DFT results

Task: estimate the r2SCAN+U+rVV10 result for V₄Si₄O₁₃ (P1̄).
Answer: ΔE_f -2.72 eV per atom

Task: estimate the r2SCAN+U result for double perovskite Sr₂MnMoO₆ (P2₁/c).
Answer: ΔE_f -2.65 eV per atom